Nb5Te4 (001) [I4/m, tetragonal], thickness t = 3.6 Å | DFT-r2SCAN (remark: doubtful: it includes the strain energy of another functional's geometry) | surface energy: 1.05 J/m^2
dicopper tin trisulfide (Cu2SnS3) [Cc, monoclinic], (010) surface plane, thickness t = 16.9 Å | DFT-r2SCAN (remark: doubtful: it includes the strain energy of another functional's geometry) | surface energy: 0.51 J/m^2
W2Mo [Cmme], (110) surface, 3.8 Å film | DFT-r2SCAN (remark: doubtful: it includes the strain energy of another functional's geometry) | surface energy: 3.46 J/m^2
YScAlN3 (100) [C2/m, monoclinic], thickness t = 9.6 Å | PET-OMat-S (machine-learned potential) | surface energy: 1.82 J/m^2